Calculated properties

Within PBE, layered LiRhO2 [R-3m] is found to have a static dielectric constant of 31.4.